{"compound": "reduced-density amorphous InGaZnO4 (ρ = 5.53 g cm⁻³)", "system": "O atom (bonded to 1 In, 1 Ga and 1 Zn; 2.76 Å from the defect) at interstitial H (charge -1; as H on metal; nearest metals Zn at 1.6 Å, Zn at 1.7 Å, In at 2.3 Å, Ga at 3.3 Å and Zn at 3.5 Å)", "method": "r2SCAN", "remark": "not checked against measurements; a learned potential made the glass; usually not the lowest form at this charge; without the cell's charged background, about 0.2 eV higher per unit of positive charge; with the core hole its sign may differ", "initial-state O 1s core-level binding energy shift relative to the O average in the defect-free film [eV]": 0.00, "initial-state ΔBE(O 1s) vs. the same atom without the defect [eV]": -0.19}
{"compound": "amorphous oxide with a metal composition of In:Ga:Zn = 1:4:1", "system": "O atom (bonded to 1 In and 2 Ga; 2.53 Å from the defect) at interstitial H (charge +1; as a hydroxyl; nearest metals Ga at 2.5 Å, Ga at 2.5 Å, Ga at 2.7 Å, Ga at 2.7 Å and Ga at 2.8 Å)", "method": "r2SCAN", "remark": "not checked against measurements; a learned potential made the glass; without the cell's charged background, about 0.2 eV higher per unit of positive charge; with the core hole its sign may differ", "initial-state O 1s core-level binding energy shift relative to the O average in the defect-free film [eV]": 0.01, "initial-state ΔBE(O 1s) vs. the same atom without the defect [eV]": 0.29}
{"compound": "amorphous oxide of Ga and Zn in the atomic ratio 1:5", "system": "O atom (of a hydroxyl; neighbours Zn at 1.98 Å (which has 4 O), Zn at 2.04 Å (4 O); H at 0.968 Å; 0.97 Å from the defect) at an O vacancy holding two H (charge +2; as one H on metal and a hydroxyl; the missing O was bonded to 2 Ga and 1 Zn; nearest metals Ga at 1.4 Å, Zn at 1.9 Å, Ga at 2.3 Å, Zn at 3.6 Å and Zn at 3.6 Å)", "method": "r2SCAN", "remark": "not checked against measurements; a learned potential made the glass; includes a lasting rearrangement of the glass; without the cell's charged background, about 0.2 eV higher per unit of positive charge; with the core hole its sign may differ", "initial-state O 1s core-level binding energy shift relative to the O average in the defect-free film [eV]": 0.56, "initial-state ΔBE(O 1s) vs. the same atom without the defect [eV]": 0.08}
{"compound": "amorphous In-Ga-Zn oxide (In:Ga:Zn = 2:1:2)", "system": "O atom (of a hydroxyl; neighbours In at 2.10 Å (which has 6 O), Zn at 2.15 Å (5 O), In at 2.38 Å (5 O); H at 1.003 Å; 1.0 Å from the defect) at an O vacancy holding two H (charge +2; as one H on metal and a hydroxyl; the missing O was bonded to 2 In and 2 Zn; nearest metals In at 2.2 Å, In at 2.6 Å, Zn at 2.7 Å, Zn at 3.0 Å and In at 3.8 Å)", "method": "r2SCAN", "remark": "not checked against measurements; a learned potential made the glass; the structure isn't a minimum in HSE06; without the cell's charged background, about 0.2 eV higher per unit of positive charge; with the core hole its sign may differ", "initial-state O 1s core-level binding energy shift relative to the O average in the defect-free film [eV]": 0.50, "initial-state ΔBE(O 1s) vs. the same atom without the defect [eV]": 0.92}
{"compound": "amorphous oxide with a metal composition of In:Ga:Zn = 1:3:2", "system": "O atom (bonded to 1 Ga and 3 Zn; 3.34 Å from the defect) at an O vacancy (charge 0; the missing O was bonded to 1 In, 1 Ga and 1 Zn; nearest metals Zn at 1.5 Å, Ga at 1.6 Å, In at 2.5 Å, Ga at 3.1 Å and Ga at 3.1 Å)", "method": "r2SCAN", "remark": "not checked against measurements; a learned potential made the glass; with the core hole its sign may differ", "initial-state O 1s core-level binding energy shift relative to the O average in the defect-free film [eV]": -0.16, "initial-state ΔBE(O 1s) vs. the same atom without the defect [eV]": -0.30}
{"compound": "amorphous oxide of In and Zn in the atomic ratio 2:1", "system": "O atom (bonded to 4 In; 2.90 Å from the defect) at an O vacancy (charge 0; the missing O was bonded to 3 In; nearest metals In at 1.6 Å, In at 2.0 Å, In at 2.3 Å, In at 3.6 Å and In at 3.6 Å)", "method": "r2SCAN", "remark": "not checked against measurements; a learned potential made the glass; it may ionize in a larger cell; with the core hole its sign may differ", "initial-state O 1s core-level binding energy shift relative to the O average in the defect-free film [eV]": -0.24, "initial-state ΔBE(O 1s) vs. the same atom without the defect [eV]": -0.12}
{"compound": "amorphous oxide with a metal composition of In:Ga:Zn = 1:1:4", "system": "O atom (bonded to 1 Ga and 3 Zn; 3.85 Å from the defect) at interstitial H (charge +1; as a hydroxyl; nearest metals Zn at 2.5 Å, Zn at 2.5 Å, Zn at 2.6 Å, Zn at 2.7 Å and Ga at 3.2 Å)", "method": "r2SCAN", "remark": "not checked against measurements; a learned potential made the glass; without the cell's charged background, about 0.2 eV higher per unit of positive charge; with the core hole its sign may differ", "initial-state O 1s core-level binding energy shift relative to the O average in the defect-free film [eV]": -0.36, "initial-state ΔBE(O 1s) vs. the same atom without the defect [eV]": 0.03}
{"compound": "amorphous oxide with a metal composition of In:Ga:Zn = 1:2:1", "system": "O atom (bonded to 2 In, 1 Ga and 1 Zn; 2.77 Å from the defect) at an O vacancy holding one H (charge +1; as H on metal; the missing O was bonded to 2 In and 1 Ga; nearest metals In at 2.0 Å, In at 2.1 Å, Ga at 3.0 Å, In at 3.3 Å and Zn at 3.3 Å)", "method": "r2SCAN", "remark": "not checked against measurements; a learned potential made the glass; without the cell's charged background, about 0.2 eV higher per unit of positive charge; with the core hole its sign may differ", "initial-state O 1s core-level binding energy shift relative to the O average in the defect-free film [eV]": 0.61, "initial-state ΔBE(O 1s) vs. the same atom without the defect [eV]": 0.21}
{"compound": "amorphous oxide of In and Ga in the atomic ratio 1:1", "system": "O atom (neighbours Ga at 1.84 Å (which has 4 O), Ga at 1.89 Å (4 O), In at 2.23 Å (5 O); 2.31 Å from the defect) at interstitial H (charge -1; as H on metal; nearest metals Ga at 1.6 Å, In at 1.8 Å, Ga at 3.3 Å, In at 3.3 Å and In at 3.5 Å)", "method": "r2SCAN", "remark": "not checked against measurements; a learned potential made the glass; usually not the lowest form at this charge; includes a lasting rearrangement of the glass; without the cell's charged background, about 0.2 eV higher per unit of positive charge; with the core hole its sign may differ", "initial-state O 1s core-level binding energy shift relative to the O average in the defect-free film [eV]": -0.21, "initial-state ΔBE(O 1s) vs. the same atom without the defect [eV]": -0.60}
{"compound": "TaN(001)/a-HfO2/TaN(001) stack", "system": "model's only O atom bonded to two Hf in the amorphous HfO2 in a stack", "method": "PBEsol on r2SCAN geometries", "remark": "atoms' shifts narrowly missed their lab check; one small model of the interface; the shift's zero is unsure by a few tenths of an eV", "initial-state O 1s binding-energy shift (relative to the mean line 3 to 5.5 Å from the metal in the amorphous HfO2) [eV]": -0.34}
{"compound": "amorphous oxide with a metal composition of In:Ga:Zn = 3:1:2", "system": "O atom (bonded to 2 In and 2 Zn; 3.76 Å from the defect) at interstitial H (charge +1; as a hydroxyl; nearest metals In at 2.6 Å, In at 2.6 Å, In at 2.7 Å, In at 3.1 Å and In at 3.3 Å)", "method": "r2SCAN", "remark": "not checked against measurements; a learned potential made the glass; without the cell's charged background, about 0.2 eV higher per unit of positive charge; with the core hole its sign may differ", "initial-state O 1s core-level binding energy shift relative to the O average in the defect-free film [eV]": 0.20, "initial-state ΔBE(O 1s) vs. the same atom without the defect [eV]": 0.13}
{"compound": "amorphous oxide of Ga and Zn in the atomic ratio 1:2", "system": "O atom (bonded to 3 Zn; 3.43 Å from the defect) at an O vacancy (charge +2; the missing O was bonded to 1 Ga and 2 Zn; nearest metals Zn at 2.1 Å, Ga at 2.5 Å, Zn at 2.5 Å, Ga at 2.6 Å and Ga at 3.7 Å)", "method": "r2SCAN", "remark": "not checked against measurements; a learned potential made the glass; without the cell's charged background, about 0.2 eV higher per unit of positive charge; with the core hole its sign may differ", "initial-state O 1s core-level binding energy shift relative to the O average in the defect-free film [eV]": -0.93, "initial-state ΔBE(O 1s) vs. the same atom without the defect [eV]": -0.03}